* gaseous C7H7O (SMILES [CH2]Oc1ccccc1): ωB97M-V//ωB97X-D3(BJ) (remark: not checked against measurements) adiabatic IE 6.86 eV
* gaseous SBr2, name: sulfur dibromide: B2GP-PLYP-D3(BJ)//ωB97X-D3(BJ) adiabatic IE 9.08 eV
* gaseous NiCl(PH3), name: chloro(phosphine)nickel: ωB97M-V//ωB97X-D3(BJ) (remark: not checked against measurements) adiabatic IE 8.35 eV
* gaseous AsCl2(NEtMe), name: dichloro(ethylmethylamino)arsine: r²SCAN-D4//ωB97X-D3(BJ) (remark: not checked against measurements; the ion is at best metastable) adiabatic IE 8.07 eV